Computed values

| compound | space group | method | V/N [Å^3/atom] |
|---|---|---|---|
| ZnZr4Hf | #123 | MACE-MPA-0 (machine-learned potential) | 22 |
| Hf2N2O | C2/m | MACE-MPA-0 (machine-learned potential) | 12 |
| Zr2N | #164 | PET-OMat-S (machine-learned potential) | 16 |
| PbAlO3 | Pm-3m | rSCAN | 11 |